DFT results

We ran LDA on silicon(IV) oxide (010) [Cc] (film 13.2 angstroms in thickness) and found that its computed band gap is 1.61 eV. Measurements on bulk SiO2 (phase not stated) find a band gap of 9.0 eV (300 K).

We ran LDA on a sheet of CdI2 [R3m] (1 layer) and found that its computed band gap is 2.24 eV. In experiments on bulk CdI2 (phase not stated), the band gap is 3.48 eV.